DFT results

crystal, symmetry, case, theory, remark, formation energy per atom [eV per atom], expt.
AgGaTe2 (silver gallium ditelluride), "R3m, #160", -, DFT (LDA), doubtful: it includes the strain energy of another functional's geometry, 0.02, AgGaTe2 (I-42d): formation enthalpy -140.2 kJ/mol
CuInNCl, "R3m, #160", -, PET-OMat-S (machine-learned potential), doubtful: it includes the strain energy of another functional's geometry, 0.03, -
CdHgSSe, P3m1, -, PBEsol+D3, -, -0.47, -
Hf3Cu4As2, "P-62m, #189", -, LAK, doubtful: it includes the strain energy of another functional's geometry, -0.44, -
Sr2PbTiO6, "I4/m, #87", -, RPBE, doubtful: it includes the strain energy of another functional's geometry, -2.20, -
K5AuPBi, P63mc, -, DFT (LDA), -, -0.42, -
GaIn2BN4, "Cm, #8", -, PET-OMat-S (machine-learned potential), -, 0.00, -
K4InTaCl12, "R-3m, #166", -, DFT (PBEsol), -, -1.66, -
AuBi, P3m1, -, revTPSS, doubtful: it includes the strain energy of another functional's geometry, 0.18, -
La2Ag3Au3Al4, "Amm2, #38", -, vdW-DF-C09, -, -0.52, -
GeTiO2Se, "Pmm2, #25", -, DFT (PBEsol), -, -1.55, -
Ti3Mo3Si5, Cm, -, PET-OMAD-S (machine-learned potential), -, -0.38, -
In4ISe2S, "Cm, #8", -, MACE-MPA-0 (machine-learned potential), -, -0.39, -
YScAlN3, "Imm2, #44", -, SevenNet-l3i5 (machine-learned potential), -, -1.45, -
AgVOSe, "Pmm2, #25", -, DFT (r2SCAN), doubtful: it includes the strain energy of another functional's geometry, -0.99, -
Sb2SSeTe, "R3m, #160", -, PET-MAD-S 1.6+D3(BJ) (machine-learned potential), -, -0.26, -
Sn2InN, "P6_3/mmc, #194", -, MACE-MPA-0 (machine-learned potential), -, 0.31, -
NaAgIn2S4, C2/m, -, PET-MAD-S 1.6+D3(BJ) (machine-learned potential), -, -0.87, -
TaNbHfN3, Amm2, -, DFT (r2SCAN), -, -1.42, -
ZnMnSeTe, R-3m, spins ferromagnetic, DFT (PBEsol), doubtful, -0.17, -
Zr2TiSnS8, C2/c, -, DFT (PBE), -, -1.13, -
Ti2WN3, "Immm, #71", -, SevenNet-l3i5 (machine-learned potential), -, -1.14, -
Co2NiSi6, "P-3m1, #164", -, WC, doubtful: it includes the strain energy of another functional's geometry, -0.53, -
Ir3HgN, "Pm-3m, #221", -, MS2, doubtful: it includes the strain energy of another functional's geometry, 0.83, -